Crystal, Space group, Theory, r²SCAN bandgap including SOC [eV]
triclinic CsGeNbS5, No. 2, r²SCAN + spin-orbit coupling, 1.18